compound, symmetry, system, expt., functional, remark, result
Ta2PdSe6, #12, "neutral missing selenium atom (VSe) (site 3 of 3), 27-atom cell", -, rev-vdW-DF2, -, mean outward displacement of first-shell atoms from the defect site 0.054 Å; maximum host-atom displacement 0.119 Å
GeCSi6, #146, "arsenic atom occupying a germanium lattice site (AsGe), 1 in 4", -, DFT-LDA, doubtful, density of electronic states g(E) within roughly 0.4 eV on either side of the Fermi level 0.213 states/eV per atom
Ga2PAs, Pm, -, -, DFT-LDA, doubtful: it includes the strain energy of another functional's geometry, formation energy per atom -0.35 eV atom⁻¹
ordered Ge0.25Si0.75O2, #5, "nitrogen atom occupying an oxygen lattice site (NO) (site 2 of 4), 12.5% N", -, HSE06@PBE, -, theoretical energy separation between the highest filled and lowest empty states 3.060 eV; cell spin magnetic moment 1 Bohr magnetons; highest spin moment of any atom 0.296 Bohr magnetons
Zr2CN, #123, "hafnium atom occupying a zirconium lattice site (HfZr) (next to 6 C), 8.33% Hf", -, DFT (PBEsol), -, density of electronic states g(E) within roughly 0.4 eV on either side of the Fermi level 0.253 states/eV per atom
MnP-type IrSi(100) slab, -, 16.7 Å film, -, PET-OMAD-S (machine-learned potential), -, surface energy 2.76 J/m2
GeBi3SbTe7, #156, "neutral bismuth-on-tellurium antisite (BiTe) (site 2 of 7), 36-atom cell", -, r²SCAN+rVV10, -, mean outward displacement of first-shell atoms from the defect site -0.029 Å; maximum host-atom displacement 0.061 Å
Mo4S2Se3Te3, #156, "neutral missing tellurium atom (VTe) (site 1 of 3), 36-atom cell, from the pure elements", -, rVV10, -, defect formation energy 1.73 eV
θ-Al2Cu, I4/mcm, "(101) surface, 7.6 Å film", -, DFT (PBE), -, surface energy 1.10 J/m2
HfWO4(010) slab, #65, 14.0 Å film, -, DFT (PBE), -, WF 3.56 eV
HfVMo2, P2/m, "Ta substituting for V, 12.5% Ta", -, DFT (PBEsol), -, a-axis lattice constant 2.850 Å; b-axis length 4.324 Å; cell length c 5.271 Å; average bond length at the dopant site (14 nearest neighbors) 2.949 Å; change in average atomic volume 0.938 %
B1 AgCl(001) slab, -, 16.9 Å film, bulk AgCl (Fm-3m): smallest direct gap 5.15 eV, r2SCAN meta-GGA, -, theoretical minimum direct band gap 2.663 eV
zinc-blende SnC(110) slab, -, "3.6 Å film, hydrogen-capped", -, DFT (PBE), -, ionization potential (IP) 5.02 eV
Cd2ZnS3(11-20) slab, #156, 6.1 Å film, -, PBE+D3(BJ), -, theoretical energy band gap 1.93 eV
GeBiSbTe4, #160, "neutral missing tellurium atom (VTe) (next to 3 Ge and 3 Sb), 28-atom cell, from the pure elements", -, DFT-LDA, doubtful: it includes the strain energy of another functional's geometry, defect formation energy 2.01 eV
H2P2ZrO6, P-3m1, "sheet, 2 layers", -, HSE06@PBE, -, CBM depth below vacuum 1.50 eV
IrCo5, #65, -, -, DFT (PBEsol), -, volume 11.0 Å3/atom
NbSiC2, #186, -, -, DFT-LDA, -, density of electronic states g(E) within roughly 0.4 eV on either side of the Fermi level 0.401 states/eV per atom
CdI2-type H2ZnO2, -, "nanosheet, 3 layers", -, PBE+D3(BJ), -, energy of cleavage 0.60 J/m2
SrZn2N2(110) slab, #10, 10.2 Å film, -, r²SCAN+D3(BJ), doubtful: it includes the strain energy of another functional's geometry, surface energy 0.35 J/m2
BiSbTe3, #160, "nanosheet, 2 layers", -, PBE0@PBE, -, theoretical energy band gap 1.15 eV
LiZnP, F-43m, -, -, DFT (PBE), -, harmonic average of the effective mass of holes over crystal directions 0.221 m_e
Ge2Si4C, #8, "cobalt atom occupying a silicon lattice site (CoSi) (site 1 of 8), 1 in 16", -, DFT (PBE), doubtful: it includes the strain energy of another functional's geometry, substitution energy E_sub 0.86 eV
ordered Hf0.5Zr0.5Br4, #3, -, -, DFT-LDA, -, volume 29.4 Å3/atom
Ga6PNAs3Sb, #8, -, -, PET-MAD-S 1.6 (machine-learned potential), -, bulk modulus 72 GPa
ordered SnS1.25Te0.75, #8, -, -, r2SCAN meta-GGA, -, density of electronic states g(E) within roughly 0.4 eV on either side of the Fermi level 0.202 states/eV per atom
Ge2Si, C2/m, -, -, DFT (PBEsol), -, theoretical maximum gap around the Fermi energy 0.256 eV; theoretical energy separation between the highest filled and lowest empty states 0.256 eV
InGaNAs(11-20) slab, #156, 3.8 Å film, -, DFT-LDA, -, CBM depth below vacuum 3.77 eV
pyrite-type RhTe2, -, -, -, rVV10, -, density of electronic states g(E) within roughly 0.4 eV on either side of the Fermi level 0.640 states/eV per atom
ordered SnS1.25Se0.75, #1, "chlorine atom occupying a sulfur lattice site (ClS) (site 5 of 5), 1 in 10", -, PBE+D3(BJ), -, a-axis lattice constant 3.760 Å; b-axis length 6.476 Å; cell length c 12.38 Å; average bond length at the dopant site (3 nearest neighbors) 2.782 Å; change in average atomic volume 0.807 %
TaNbP2, P-6m2, -, -, DFT (PBEsol), -, density of electronic states g(E) within roughly 0.4 eV on either side of the Fermi level 0.230 states/eV per atom
WSiGe(010) slab, #59, 8.0 Å film, -, DFT (PBEsol), -, density of electronic states g(E) within roughly 0.2 eV on either side of the Fermi level 0.699 states/eV per atom